Within DFT (PBEsol), CaTi₄Mo₄Sn₃B₁₂ (No. 164) is found to have an E_f of -0.73 eV/atom. Within r2SCAN meta-GGA, Nb₆BiTe (No. 200) is found to have an E_f of -0.14 eV/atom.